Simulation summary

## Ba2O6RuTi (Fm-3m)
GGA-PBEsol results
shear modulus (VRH average): 107.5 GPa
Young's modulus E in the Hill approximation: 269.6 GPa
ν_H: 0.254
longitudinal acoustic velocity (polycrystalline average): 6.938 km/s
transverse sound velocity v_t of the polycrystalline aggregate: 3.986 km/s
Θ_D (elastic): 564.2 K